First-principles data

| Crystal | Case | Functional | Remark | ¹⁷O quadrupole coupling C_Q (eQV_zz/h) [MHz] |
|---|---|---|---|---|
| amorphous phase of InGaZnO4 (3 K/ps quench) | O atom (bonded to 1 In and 2 Ga at 1.79 to 2.23 Å), non-defective cell, melt-quench realization 5 | LAK on r²SCAN geometries | such values missed their lab check; a learned potential made the glass | 5.10 |